| Compound | Symmetry | System | Theory | Remark | Result | experiment |
|---|---|---|---|---|---|---|
| ordered In₀.₅Al₀.₅Sn | P4/mmm | - | SCAN | - | average DOS within approximately ±0.2 eV of the Fermi level 0.420 states/eV per atom | - |
| MoRh | P6̄m2 | lattice parameters set to RuRh values | OFR2 | - | average DOS within approximately ±0.2 eV of the Fermi level 0.847 states/eV per atom; mean Fermi velocity ⟨vF⟩ 5.245 10⁵ m/s | - |
| Al₃AuSi₂Y₃ | P6̄2m | - | MS-PBEl | - | average DOS within approximately ±0.2 eV of the Fermi level 0.482 states/eV per atom | - |
| NbNiTaZn | P4mm | - | hybrid DFT (HSE06) | - | average DOS within approximately ±0.2 eV of the Fermi level 0.663 states/eV per atom; mean Fermi velocity ⟨vF⟩ 4.168 10⁵ m/s | - |
| BaGa₄Si₃ | P4/mmm | lattice parameters set to BaGa₄Al₃ values | DFT (r2SCAN) | - | average DOS within approximately ±0.2 eV of the Fermi level 0.338 states/eV per atom | - |
| AlZn₇ | P6̄m2 | - | DFT (LDA) | - | average DOS within approximately ±0.2 eV of the Fermi level 0.254 states/eV per atom | - |
| Mo₅V₃ | P4/mmm | 8 GPa | r²SCAN+rVV10 | doubtful: the average over energy may be far from the value at the Fermi level itself, and can even change the other way | average DOS within approximately ±0.2 eV of the Fermi level 0.524 states/eV per atom | - |
| TiRhCu2 | P4/nmm | - | DFT (r2SCAN) | - | average DOS within approximately ±0.2 eV of the Fermi level 0.627 states/eV per atom | - |
| Pb2CGe | P63mc | - | DFT (LDA) | - | average DOS within approximately ±0.2 eV of the Fermi level 0.234 states/eV per atom | - |
| BaGe₂PdRh | I4̄m2 | - | TPSS | - | average DOS within approximately ±0.2 eV of the Fermi level 0.620 states/eV per atom | - |
| NiGe (nickel germanide) | P2₁3 | lattice parameters set to RhGe values | LDA (VWN) | doubtful: the average over energy may be far from the value at the Fermi level itself, and can even change the other way | average DOS within approximately ±0.2 eV of the Fermi level 0.504 states/eV per atom | - |
| Pt₃V | Pm3̄m | +3% [001] uniaxial strain | GAM | - | average DOS within approximately ±0.2 eV of the Fermi level 1.251 states/eV per atom; mean Fermi velocity ⟨vF⟩ 2.180 10⁵ m/s; spin polarization near EF 75.98 %; maximum atom-resolved spin moment 1.617 μ_B; E(ε) − E(0) 7.864 meV per atom; uniaxial stress (+ tensile, − compressive) 5.714 GPa | unstrained Pt3V (phase not stated): ordered moment = 1 μB (for V, 1.7 K, atomically ordered) |
| CuNi₇ | Fm3̄m | lattice parameters set to Pd₇Cu values | r²SCAN+rVV10 | doubtful | average DOS within approximately ±0.2 eV of the Fermi level 1.459 states/eV per atom | - |
| AgCu | Fd3̄m | - | HSE12 | doubtful | average DOS within approximately ±0.2 eV of the Fermi level 0.242 states/eV per atom | - |
| CdNbAu2 | P4/mmm | - | DFT (PBEsol) | - | average DOS within approximately ±0.2 eV of the Fermi level 0.605 states/eV per atom; mean Fermi velocity ⟨vF⟩ 6.082 10⁵ m/s; modulus of rigidity (Hill average) 43.68 GPa; VRH-averaged elastic modulus E 119.3 GPa; elastic stiffness c11 192.7 GPa; elastic stiffness c12 117.7 GPa | - |
| OP₂Zr₂ | C2/m | -3% (100) biaxial strain | SG4 | - | average DOS within approximately ±0.2 eV of the Fermi level 0.195 states/eV per atom; E(ε) − E(0) 25.72 meV per atom; average of the two in-plane principal stresses (tension taken as positive) -7.880 GPa | - |
| CoMg | Pm3̄m | - | hybrid DFT (HSE06) | - | average DOS within approximately ±0.2 eV of the Fermi level 0.338 states/eV per atom; spin polarization near EF -20.33 %; maximum atom-resolved spin moment 1.962 μ_B | - |
| Fe₂MnNi | I4/mmm | - | PBEsol+SOC | doubtful | average DOS within approximately ±0.2 eV of the Fermi level 0.964 states/eV per atom; maximum atom-resolved spin moment 2.283 μ_B; largest orbital moment magnitude on any atom 0.048 μ_B | - |
| CaCuO2 | P4/mmm | -1.6% biaxial strain in the (110) plane | DFT (r2SCAN) | - | average DOS within approximately ±0.2 eV of the Fermi level 0.171 states/eV per atom; mean Fermi velocity ⟨vF⟩ 6.827 10⁵ m/s; polarization-averaged intraband plasma energy 4.420 eV; (ρλ)_avg over directions 18.05 10⁻¹⁶ Ω m²; E(ε) − E(0) 5.509 meV per atom; average of the two in-plane principal stresses (tension taken as positive) -4.901 GPa | - |
| ordered Mo₀.₂₅W₀.₇₅ | Immm | under biaxial strain of +2% in the (010) plane, other dimensions fixed | r²SCAN+SOC | - | average DOS within approximately ±0.2 eV of the Fermi level 0.423 states/eV per atom; mean Fermi velocity ⟨vF⟩ 6.979 10⁵ m/s; E(ε) − E(0) 26.83 meV per atom; average of the two in-plane principal stresses (tension taken as positive) 12.86 GPa | - |
| V3IrRh2 | C2/m | - | rVV10 | - | average DOS within approximately ±0.2 eV of the Fermi level 1.099 states/eV per atom | - |
| HfRuTiSi2 | I-4m2 | - | PBEsol+SOC | - | average DOS within approximately ±0.2 eV of the Fermi level 0.563 states/eV per atom | - |
| AuIn₂Zr | P4/mmm | - | OFR2 | - | average DOS within approximately ±0.2 eV of the Fermi level 0.411 states/eV per atom; mean Fermi velocity ⟨vF⟩ 5.811 10⁵ m/s | - |
| AsCu₃S₄ | P4̄3m | +3% (111) biaxial strain | DFT (PBEsol) | - | average DOS within approximately ±0.2 eV of the Fermi level 0.413 states/eV per atom; E(ε) − E(0) 13.30 meV per atom; average of the two in-plane principal stresses (tension taken as positive) 3.780 GPa | - |